Computed values

When cadmium germanium phosphide chalcopyrite (+4.5% biaxial strain in the (001) plane, other dimensions held) is calculated with HSE, the calculated energy band gap is 1.04 eV. As measured, unstrained CdGeP2 (chalcopyrite, I-42d) has a band gap of 1.72 eV (298 K, direct).
When GaBN2 (space group P-4m2) is calculated with GGA-PBEsol, the cell volume per atom is 8.4 A^3/atom.
We ran r2SCAN+D3(BJ) on C2Cl16Si6 (space group P-1) and found that its cell parameter a is 8.466 Å, its unit-cell parameter b is 8.904 Å, its c-axis lattice parameter is 9.052 Å, its crystallographic density Dx is 2.150 g/cm^3, its avg. NN distance rNN is 1.989 Å and its shortest bond length from Cl to its first coordination sphere is 2.023 Å.
When Mo3C2 (space group Cmcm) is calculated with SevenNet-0 (machine-learned potential), the enthalpy of formation is -0.15 eV per atom. When Mo3C2 (phase not stated) is measured, the formation enthalpy is -64 kJ/mol.
When TiFe2Al (space group P4/mmm) (-2.25% biaxial strain in the (100) plane) is calculated with vdW-DF2, the calculated energy band gap is 0.00 eV.
When V2NbB4 (space group Immm) is calculated with MS-B86bl (remark: doubtful: it includes the strain energy of another functional's geometry), the enthalpy of formation is -0.81 eV per atom.
We ran HSE on Sc5Co4Si (space group P4/mmm) (remark: without LO-TO splitting) and found that its top zone-centre optical mode is 319 cm^-1.
We ran AM05 on In3B2SbAs4 (space group Imm2) and found that its calculated energy band gap is 0.00 eV.
We ran MVS on CsHgTlCl6 (space group P312) (+2% uniaxial strain along [11-20]) (remark: doubtful) and found that its harmonic average of the effective mass of holes over crystal directions is 8.370 m_0.
We ran GGA-PBEsol on Li2Ba2AsBi (space group Pmma) and found that its cell volume per atom is 29.3 A^3/atom.
We ran GGA-PBEsol on Tl2CrF6 (space group P-3m1) (remark: without LO-TO splitting) and found that its top zone-centre optical mode is 568 cm^-1.
When BaPd5 (space group F-43m) is calculated with PET-OMat-S (machine-learned potential), the cell volume per atom is 19.5 A^3/atom.
We ran HSE on SrIrNi (space group Imma) (-0.8% uniaxial strain along [100]) and found that its cell volume per atom is 17.8 A^3/atom.
We ran optB88-vdW on Ga7AlS8 (space group P3m1) and found that its calculated energy band gap is 1.48 eV.
When PtTiNb2S8 (space group P3m1) is calculated with SG4, the D(E) averaged from about 0.4 eV below to about 0.4 eV above EF is 0.377 states/eV per atom.
When Mg10N4SeS3 (space group P1) is calculated with r²SCAN, the B0 is 89 GPa.